DFT results

At the r2SCAN+rVV10 level, C11H18O4 (P21) shows a rigidity modulus of 5.9 GPa, an elastic modulus of 15.2 GPa, a Poisson ratio of 0.28, a theoretical density of 1.34 g/cm^3, a K of 9.7 GPa and an elastic anisotropy (universal index) of 1.6.
At the r2SCAN level, PdPt3Sb8 (R-3, rhombohedral) shows a rigidity modulus of 60.1 GPa, an elastic modulus of 153 GPa, a Poisson ratio of 0.27, a theoretical density of 10 g/cm^3, a K of 111 GPa and an elastic anisotropy (universal index) of 0.41.